Computed values

With r2SCAN+SOC + a Boltzmann size-effect model, we obtain for LiRhIn2 (Fm-3m) (averaged over orientations, single crystal with fully diffuse surfaces) (remark: not checked against measurements; its bulk resistivity comes from a calculation that missed its lab check) a 295 K resistivity of a square nanowire, 5 nm × 5 nm cross-section of 27.5 μΩ·cm, a 295 K resistivity of a square nanowire, 10 nm × 10 nm cross-section of 18.1 μΩ·cm, a 295 K resistivity of a square nanowire, 20 nm × 20 nm cross-section of 13.3 μΩ·cm and a 295 K resistivity of a square nanowire, 50 nm × 50 nm cross-section of 10.6 μΩ·cm.

Calculations on NbRh (Pmma) (averaged over orientations, single crystal with fully diffuse surfaces) with PBEsol + a Boltzmann size-effect model (remark: not checked against measurements; its bulk resistivity comes from a calculation that missed its lab check; the lattice has imaginary phonons at 295 K in one or more functionals) yield a 295 K resistivity of a square nanowire, 5 nm × 5 nm cross-section of 53.0 μΩ·cm, a 295 K resistivity of a square nanowire, 10 nm × 10 nm cross-section of 43.8 μΩ·cm, a 295 K resistivity of a square nanowire, 20 nm × 20 nm cross-section of 39.4 μΩ·cm and a 295 K resistivity of a square nanowire, 50 nm × 50 nm cross-section of 36.9 μΩ·cm.